First-principles data

## Sr2MgIr3Sb4 [P-4m2, no. 115], neutral Sb on the Ir site (4-fold site), calculated in a cell of 30 atoms
PBEsol results
N(E) within ~0.4 eV of E_F: 0.394 states/eV per atom